When monoclinic SiAs is calculated with r2SCAN+rVV10 and r2SCAN, the frequency ω of the strongest infrared-active mode is 370 cm⁻¹, the integrated intensity of the strongest infrared absorption band is 80.8 km/mol, the total infrared absorption intensity is 196 km/mol and the highest longitudinal-optic (LO) polar mode frequency is 509 cm⁻¹.
When Rb2LiVO4 (Cmc21, No. 36) is calculated with DFT (r2SCAN), the frequency ω of the strongest infrared-active mode is 823 cm⁻¹, the integrated intensity of the strongest infrared absorption band is 997 km/mol, the total infrared absorption intensity is 3673 km/mol and the highest longitudinal-optic (LO) polar mode frequency is 907 cm⁻¹.
We ran r2SCAN+rVV10 and r2SCAN on BaSr3Sb2O (I4mm, No. 107) and found that its frequency ω of the strongest infrared-active mode is 281 cm⁻¹, its integrated intensity of the strongest infrared absorption band is 1370 km/mol, its total infrared absorption intensity is 2928 km/mol and its highest longitudinal-optic (LO) polar mode frequency is 320 cm⁻¹.
When LaC6N9 (Cmcm, No. 63) is calculated with DFT (r2SCAN), the frequency ω of the strongest infrared-active mode is 2235 cm⁻¹, the integrated intensity of the strongest infrared absorption band is 8105 km/mol, the total infrared absorption intensity is 12754 km/mol and the highest longitudinal-optic (LO) polar mode frequency is 2340 cm⁻¹.
We ran DFT (r2SCAN) on LiSb3O8 (P21/c, No. 14) and found that its frequency ω of the strongest infrared-active mode is 489 cm⁻¹, its integrated intensity of the strongest infrared absorption band is 945 km/mol, its total infrared absorption intensity is 8929 km/mol and its highest longitudinal-optic (LO) polar mode frequency is 844 cm⁻¹.
When Ca2ZnMoO6 (P21/c, No. 14) is calculated with DFT (r2SCAN), the frequency ω of the strongest infrared-active mode is 359 cm⁻¹, the integrated intensity of the strongest infrared absorption band is 1324 km/mol, the total infrared absorption intensity is 12196 km/mol and the highest longitudinal-optic (LO) polar mode frequency is 753 cm⁻¹.
When PtF4 (Fdd2, No. 43) is calculated with DFT (r2SCAN), the frequency ω of the strongest infrared-active mode is 547 cm⁻¹, the integrated intensity of the strongest infrared absorption band is 277 km/mol, the total infrared absorption intensity is 814 km/mol and the highest longitudinal-optic (LO) polar mode frequency is 688 cm⁻¹.
We ran DFT (r2SCAN) on Li4Al3Ge3O12Br (P-43n) and found that its frequency ω of the strongest infrared-active mode is 818 cm⁻¹, its integrated intensity of the strongest infrared absorption band is 5371 km/mol, its total infrared absorption intensity is 12175 km/mol and its highest longitudinal-optic (LO) polar mode frequency is 908 cm⁻¹.